Q: What does r²SCAN give for Te substituting for W in WAs2 [C2/m] (1 in 12)?
A: The density of states within about 0.4 eV of the Fermi level is 0.373 states/eV per atom.

Q: What does r²SCAN+D3(BJ)-ATM give for neutral Rh on the Pt site in rhombohedral PtRh3Sr2 [R-3m] (supercell of 24 atoms)?
A: The density of states within about 0.4 eV of the Fermi level is 0.896 states/eV per atom.

Q: What does GGA-PBEsol give for trigonal CGe2Si3 [P3m1]?
A: The density of states within about 0.4 eV of the Fermi level is 0.151 states/eV per atom.

Task: estimate the r²SCAN+D3(BJ)-ATM result for a neutral N vacancy (next to 3 Ti, 2 V and 1 Zr) in ZrTi4VN6 [P1] (36-atom cell).
Answer: density of states within about 0.4 eV of the Fermi level 0.438 states/eV per atom

Task: estimate the HSE result for substitutional Ag on the In site (14-fold site) in tetragonal In3Sc2Sr [P4/mmm] (1 in every 12 substituted).
Answer: density of states within about 0.4 eV of the Fermi level 0.495 states/eV per atom

Task: estimate the HSE12s result for substitutional Hf on the vanadium site in AlB2-type vanadium diboride (1 in every 8 substituted).
Answer: density of states within about 0.4 eV of the Fermi level 0.286 states/eV per atom

Task: estimate the HSE result for a neutral O interstitial in W4Cr5 [I4/mmm] (27-atom cell).
Answer: density of states within about 0.4 eV of the Fermi level 0.443 states/eV per atom

Q: What does HSE give for PtAuCuIn [I-4m2]?
A: The density of states within about 0.4 eV of the Fermi level is 0.244 states/eV per atom.

Q: What does GGA-PBEsol give for substitutional Cd on the Ag site in rhombohedral Ag3AuSe2 [R32] (1 in every 12 substituted)?
A: The density of states within about 0.4 eV of the Fermi level is 0.173 states/eV per atom.

Q: What does r²SCAN give for substitutional Pb on the Ni site in L12 FeNi3 [Pm-3m] (1 in every 24 substituted)?
A: The density of states within about 0.4 eV of the Fermi level is 0.704 states/eV per atom, the spin polarisation near the Fermi level is -60.53 % and the largest spin moment on one atom is 3.159 μB.

Task: estimate the MS2 result for cubic Au8Fe3MnZn4 [Pm-3m].
Answer: density of states within about 0.4 eV of the Fermi level 0.468 states/eV per atom, spin polarisation near the Fermi level -40.22 % and largest spin moment on one atom 3.878 μB

Q: What does HSE12 give for substitutional Al on the In site in trigonal In2Mg6Rh [P31m] (1 in every 12 substituted) (remark: doubtful)?
A: The density of states within about 0.4 eV of the Fermi level is 0.301 states/eV per atom.